Computed values

monoclinic ZrO2 (P21/c), Re_Zr center by HSE06 → Re–O nearest-neighbour bond length for charge -3 2.05 Å, Re displacement from the ideal lattice site, charge state -3 0.69 Å